Calculated properties

RPBE//r2SCAN+rVV10 gives the etch step (*N)2(*NH)SiH + HF(g) + NH3(g) → (*N)(*NH)SiHF + *NH + NH3(g) (HF breaking the Si-N back bond (to *N), with NH3 as the proton's relay) on β-Si3N4(0001) surface with 6.0 Si-H and 6.0 NH groups per nm² (A_cell = 1.50 nm²) (remark: not checked against measurements; a better way to the gas may need less) an energy required to desorb the volatile reaction product of 0.07 eV.